Formula & Space group & System & Functional & Remark & Result \\
\hline
orthorhombic AlBP2 & No. 31 & (100) surface, film thickness 15.5 Å & r2SCAN & - & specific surface energy 0.53 J/m^2 \\
orthorhombic Ag3AlCu12 & No. 71 & - & r2SCAN & - & volumetric mass density 9.043 g/cm^3; average nearest-neighbor distance ⟨d_NN⟩ 2.581 Å; a-axis lattice constant 5.242 Å; unit cell dimension b 7.385 Å; unit-cell edge length c 10.56 Å; mean bond length at the Al site for 12-fold coordination 2.584 Å \\
VRu3Si2 & P4/mmm & neutral Ru-on-Si antisite, 24-atom cell, from the pure elements & r2SCAN+rVV10 & doubtful: it includes the strain energy of another functional's geometry & formation energy 2.67 eV \\
monoclinic WNb2S5Se & No. 8 & 2D slab, 2 layers thick & HSE06+D3(BJ) & - & calculated electronic band gap 0.00 eV \\